Calculations on Bi4Sb2Se9 in P-1 with TM (remark: doubtful: it includes the strain energy of another functional's geometry) yield an energy of mixing from Bi2Se3 and Sb2Se3 in the R-3m structure of -1.784 meV/atom.